{"formula": "PtSeS", "sg": "P3m1", "case": "+3% (0001) biaxial strain", "xc": "r2SCAN+D3(BJ)", "lattice strain Δd/d_0 of the (0001) planes [%]": -6.118}
{"formula": "CoPtSi2", "sg": "P21", "xc": "GGA-PBEsol", "mean Pt-site bond distance (CN = 13) [Å]": 2.684}
{"formula": "ordered IrPtGe0.5Si1.5", "sg": "Pm", "case": "under uniaxial strain of +1% in the [100] direction", "xc": "GGA-PBEsol", "volume [A^3/atom]": 14.8}
{"formula": "PbZrO3", "sg": "P4mm", "xc": "LDA", "remark": "doubtful: it includes the strain energy of another functional's geometry", "formation energy per atom [eV/atom]": -2.77}